When Ga2Al3P2As3 (space group Imm2, No. 44) is calculated with PBE+D3 (remark: doubtful: it includes the strain energy of another functional's geometry), the formation energy is -0.5 eV atom⁻¹. We ran r2SCAN+D3(BJ) on a sheet of 2H-LaBr2 (2-layer-thick film) and found that its density of electronic states g(E) within roughly 0.2 eV on either side of the Fermi level is 1.452 states/eV per atom. We ran SevenNet-l3i5 (machine-learned potential) on the (010) surface of baddeleyite-type NbNO (space group P21/c) (5.0 Å film) and found that its E_surf is 2.1 J/m2. We ran DFT (PBEsol) on MnP2O6 (space group P-31m, No. 162) and found that its largest local magnetic moment (spin contribution) is 4.534 Bohr magnetons.